crystal; symmetry; case; theory; result
Pd3TeSe5; P3m1; -; optB86b-vdW; volume 20.6 Å³ per atom
InAlO3; Cm; -; SevenNet-l3i5+D3(BJ) (machine-learned potential); bulk modulus 113 GPa
HfSiC2; P3m1; -; PBE; electron effective mass 0.77 electron masses
Al2PAs; Pmn21; -0.8% biaxial strain in the (001) plane; PET-OMAD-S (machine-learned potential); "energy relative to the unstrained cell 1.462 meV/atom; mean in-plane stress, positive in tension -1.373 GPa"
ordered In0.5Ga0.5As; P3m1; -; SevenNet-l3i5 (machine-learned potential); formation energy -0.26 eV per atom
Zn2SSe; P3m1; -3.6% biaxial strain in the (0001) plane, other dimensions held; LDA; calculated band gap 1.46 eV
ordered W0.75Mo0.25Se2; Pmm2; -1.5% biaxial strain in the (010) plane; PBE+D3(BJ); "longest distance from Se to its first shell of neighbours 2.526 Å; strain normal to the (010) plane 0.596 %"
ordered AlAs0.25P0.75; P-43m; -; PBE; calculated smallest direct gap 1.309 eV